DFT results

Formula	Symmetry	Case	Functional	Remark	Result
rutile tin(IV) oxide	-	Zn-for-Sn substitution paired with a N-for-O substitution, ground-state structure at each charge state q	HSE06	not checked against measurements	relaxation volume in charge state 0 3.6 Å^3
diamond cubic elemental silicon	Fd-3m, no. 227	H interstitial paired with a substitutional Pd dopant, ground-state structure at each charge state q	r2SCAN	-	relaxation volume in charge state 0 1.2 Å^3; lowest (most negative or least positive) strain derivative of the formation energy among defect orientations, (001) biaxial tension, q = 0 -88 meV/%; maximum dE_f/dε over defect orientations for biaxial tensile strain in the (001) plane, charge state 0 50 meV/%; strain derivative of the defect formation energy for uniaxial stress along [110] (tensile strain positive), charge state 0, minimum over defect orientations -94 meV/%; rate of change of the formation energy with uniaxial-stress tensile strain along [110], q = 0, highest value over orientations 67 meV/%
4H-carborundum	-	vanadium-for-Si substitution paired with Si on the C site, ground-state structure at each charge state q	r2SCAN	not checked against measurements	relaxation volume for q = +1, EF at the VBM 15.3 Å^3; relaxation volume in charge state +1 with the Fermi level at the conduction band minimum 15.6 Å^3; formation energy shift per percent of tensile biaxial (001) strain, q = +1, at EF = EV -563 meV/%; linear coefficient of E_f(ε) for uniaxial stress in the [100] direction, ε > 0 in tension, charge state +1, εF at the VBM -225 meV/%
monoclinic HfO2	P21/c	Mg on Hf's site next to Sc on Hf's site, in its lowest form at each charge	r2SCAN	not checked against measurements	relaxation volume in charge state 0 1.2 Å^3